DFT results

WV2IrO8 (#44) | DFT (r2SCAN) | theoretical Eg 0.0 eV